First-principles data

| Crystal | Symmetry | Method | Remark | ΔHf [eV atom⁻¹] |
|---|---|---|---|---|
| TaRuAs | F-43m | PBEsol | - | -0.42 |
| Nb2Pd | P4/nmm | PBEsol | - | -0.23 |
| In2Ga4AlSb7 | No. 44 | r²SCAN+rVV10 | - | -0.19 |
| Cu2Al3 | No. 139 | rSCAN | doubtful: it includes the strain energy of another functional's geometry | -0.12 |
| Rb5NaS2Te | No. 123 | r2SCAN | - | -1.14 |
| Zn2HfO4 | No. 55 | r2SCAN | - | -2.47 |
| Y2AuO2 | No. 139 | OFR2 | - | -2.72 |
| Sr2MgZnN | No. 123 | r2SCAN | - | -0.38 |
| NbCu | Pmmn | WC | doubtful: it includes the strain energy of another functional's geometry | 0.12 |
| NaAlSe2 | No. 166 | MS-B86bl | - | -1.02 |
| KNa2TlBr3Cl | Pm | HSE06 | - | -1.62 |
| LiSeS7 | No. 8 | LDA | - | -0.24 |
| MgLuAlO4 | Imma | OFR2 | doubtful: it includes the strain energy of another functional's geometry | -3.06 |
| Ag2PtF6 | No. 148 | r2SCAN | - | -1.44 |
| ZnCdGeSiAs4 | No. 82 | optB88-vdW | doubtful: it includes the strain energy of another functional's geometry | -0.06 |
| AgPd5Al4 | No. 123 | PET-OMat-S (machine-learned potential) | - | -0.77 |